DD-PBE0 on HSE06 geometries run on m-hafnia, C atom occupying an O lattice site neighboring a C atom occupying an O lattice site, charge +1, spin 1/2, on the O site with 3 Hf at a mean 2.08 Å and the O site with 3 Hf at a mean 2.08 Å, about C1 symmetry, nucleus: Hf with 6 O at 2.05 to 2.21 Å and 1 C at 2.36 Å, 2.36 Å from the atom with the most spin finished: atomic spin population (Voronoi partitioning) = 0.042 electrons
r²SCAN on HSE06 geometries run on diamond cubic Si [Fd-3m], Mo on Si's site, charge 0, spin 1, about Td symmetry, nucleus: Si with 3 Si at 2.35 Å and 1 Mo at 2.45 Å, 2.45 Å from the atom with the most spin, mean of 4 alike finished: atomic spin population (Voronoi partitioning) = 0.007 electrons
HSE06 run on quartz (silica) [P3221], P atom occupying an O lattice site, charge +1, spin 1, about C1 symmetry, nucleus: P with 2 Si at 2.21 to 2.23 Å, part of the defect and with the most spin (remark: the ground state is unsure) finished: atomic spin population (Voronoi partitioning) = 1.549 electrons, s contribution to the site's PAW-sphere spin magnetisation = 0.060 electrons, integrated p spin density inside the atomic PAW sphere = 0.860 electrons, atomic d spin population ρd (PAW sphere) = -0.001 electrons
r²SCAN on HSE06 geometries run on 4H-SiC [P63mc], F on C's site next to interstitial F, 4H polytype, charge +1, spin 1/2, on the quasi-cubic site of C, about C1 symmetry, nucleus: Si with 1 F at 1.80 Å and 3 C at 1.83 to 1.85 Å, 3.63 Å from the atom with the most spin (remark: probably depends on the cell's size) finished: atomic spin population (Voronoi partitioning) = 0.130 electrons